Calculations on Sn segregated to the coincidence interface between Mo(110) and Ti(0001) (one solute atom per 1.05 nm², with Ti strained 1.4% and -0.6% to fit a 15:14 surface-cell match at 0.4° rotation) with DFT-r2SCAN (remark: not checked against measurements; an idealized interface, with no sites tried inside the Ti; the partner has distorted; a lower, rearranged form isn't counted; the host has moments that may be an artifact) yield a free-surface segregation energy in molybdenum, solute on the Mo fracture surface, referenced to a bulk substitutional site (negative if bound) of -2.40 eV.
Calculations on Pt segregant at the Σ3 (111)[1-10] STGB in bcc Mo (area per solute atom of 0.69 nm²) with DFT-r2SCAN (remark: not checked against measurements) yield an energy change on moving the solute from a substitutional site in bulk Mo to its most stable site on either fracture surface of -1.36 eV.
Calculations on tin segregated at the Mo(110)∥Si-terminated 3C-SiC(111) coincidence interface (1 solute per 0.84 nm², 6:5 surface unit cell match, twist angle 19.5°, SiC strain 2.3% and 0.2%) with DFT-r2SCAN (remark: not checked against measurements; an idealized interface, with no sites tried inside the SiC; includes a transfer of charge that parted faces wouldn't have) yield a solute free-surface segregation energy, SiC fracture surface vs bulk Mo substitutional site (negative if favourable) of -2.04 eV.